Simulation summary

Within PBEsol ΔSCF on r²SCAN+rVV10 geometries, an N atom (in C4H13N2OSn; bonded to 2 C and Sn) of the adsorbed product of the step O-Sn(NMe2)3* + H2O → O-Sn(NMe2)2(OH)* + HNMe2 (earlier: Sn(NMe2)4 binds at O-H and loses NMe2 as HNMe2) on hydroxylated monoclinic HfO2(-111) surface (2.3 terminal OH/nm², 2.3 bridging OH/nm²) (surface coverage 0.76 nm⁻²) (remark: not checked against measurements; the product may have lower forms) is found to have a N 1s BE shift vs. N bonded to 2 C and Sn in Sn(NMe2)4(g) of -0.16 eV.
An N atom (in a molecule with no bond to the surface; bonded to 2 C and Hf; accepting an H bond from O; one of 3 alike) of intact adsorbed HfCp(NMe2)3 on α-cristobalite SiO2(101) with 4.9 single silanols per nm² (coverage 0.61 per nm²) was studied in PBEsol ΔSCF on r²SCAN+rVV10 geometries (remark: not checked against measurements), where its N 1s core-level shift (CLS) vs. N bonded to 2 C and Hf in gas-phase CpHf(NMe2)3, averaged over 3 such atoms equals 0.71 eV.